Computed values

O-Hf3 dangling bond near the amorphous-HfO2/monolayer-MoS2 heterointerface, 2.0 angstroms inside the HfO2 (amorphous) from interface 1 by r2SCAN+rVV10 (remark: one site in one model; shallow levels aren't counted; the carrier is trapped on other atoms nearby) -> q_stable at EF = EV(monolayer MoS2) 0.00 e, equilibrium charge state (EF at the 1L-MoS2 CBM) -1 e
V_O near the a-SiO2/1L-MoS2 interface, 2-coordinated site (all Si) in amorphous SiO2, 1.8 Å away from interface 1 by HSE06+D3(BJ) (remark: one site in one model; shallow levels aren't counted; includes a wider rearrangement of the stack) -> q_stable at EF = EV(monolayer MoS2) 2 e, equilibrium charge state (EF at the 1L-MoS2 CBM) 0.00 e